PET-OMAD-S+D3(BJ) (machine-learned potential) gives MgZn₂O₃ [No. 156] (-2% [1-100] uniaxial strain) an energy difference ΔE with respect to the unstrained lattice of 1.599 meV/atom and a uniaxial stress σ (positive in tension) of -2.153 GPa.

MACE-MPA-0 (machine-learned potential) gives CoNi₃Si₈ [No. 65] ((001)-plane biaxial strain: -0.5%) an energy difference ΔE with respect to the unstrained lattice of 0.569 meV/atom and a ⟨σ_∥⟩ (tension positive) of -1.382 GPa.

PET-MAD-S 1.6 (machine-learned potential) predicts that CuBi [No. 194] (+3.6% [1-100] uniaxial strain) has an energy difference ΔE with respect to the unstrained lattice of 5.999 meV/atom and a uniaxial stress σ (positive in tension) of 2.478 GPa.

MEAM (force field) predicts that NiAl [No. 166] ((0001)-plane biaxial strain: +1.5%) has an energy difference ΔE with respect to the unstrained lattice of 1.763 meV/atom and a ⟨σ_∥⟩ (tension positive) of 1.440 GPa.

PET-MAD-S 1.6 (machine-learned potential) predicts that scheelite SrWO4 [I41/a] (+3.6% uniaxial strain along [001]) has an energy difference ΔE with respect to the unstrained lattice of 4.550 meV/atom and a uniaxial stress σ (positive in tension) of 2.765 GPa.

MACE-MPA-0 (machine-learned potential) gives Na₂H₂OTe [No. 6] (uniaxial ε_[010] = -3%, ε_⊥ = 0) an energy difference ΔE with respect to the unstrained lattice of 2.402 meV/atom and a uniaxial stress σ (positive in tension) of -1.417 GPa.

PET-OMat-S (machine-learned potential) gives MgNiO₂ [No. 12] ((001)-plane biaxial strain: +0.75%) an energy difference ΔE with respect to the unstrained lattice of 1.095 meV/atom and a ⟨σ_∥⟩ (tension positive) of 2.412 GPa.

DFT-PBE gives ordered TiSi₀.₆₂₅Ge₀.₃₇₅ [No. 12] ((100)-plane biaxial strain: -1%) an energy difference ΔE with respect to the unstrained lattice of 1.723 meV/atom and a ⟨σ_∥⟩ (tension positive) of -1.920 GPa.

GFN1-xTB (tight binding) predicts that zinc-blende BP (-0.5% [111] uniaxial strain) has an energy difference ΔE with respect to the unstrained lattice of 0.332 meV/atom and a uniaxial stress σ (positive in tension) of -1.800 GPa.

optB88-vdW gives ZrNbC₂ [No. 166] (-0.75% [0001] uniaxial strain) (remark: doubtful: it includes the strain energy of another functional's geometry) an energy difference ΔE with respect to the unstrained lattice of 1.558 meV/atom.

DFT-PBE predicts that a nanosheet of Hf₃Se₅Te (+0.8% uniaxial strain along the shortest lattice vector) has an energy difference ΔE with respect to the unstrained lattice of 0.501 meV/atom and a uniaxial membrane stress (negative in compression) of 0.499 N/m.

PET-OMat-S+D3(BJ) (machine-learned potential) gives In₂AlSbAs₂ [No. 156] ((0001)-plane biaxial strain: +0.8%) an energy difference ΔE with respect to the unstrained lattice of 1.121 meV/atom and a ⟨σ_∥⟩ (tension positive) of 0.766 GPa.